First-principles data

According to PBE+D3, Li2O (Fm-3m) (+2.4% biaxial strain in the (110) plane) has a lowest optical phonon frequency at Γ (imaginary shown as negative) of 418.4 cm^-1. At the PET-OMAD-S (machine-learned potential) level, rhombohedral RuCu (R-3m, No. 166) shows a lowest optical phonon frequency at Γ (imaginary shown as negative) of 138.8 cm^-1.